Q: What does DFT-r2SCAN give for the Σ73 (661)[1-10] symmetric tilt grain boundary in fcc Cu (remark: may include another fault beside the boundary)?
A: The minimum Cu–Cu separation is 2.37 angstrom.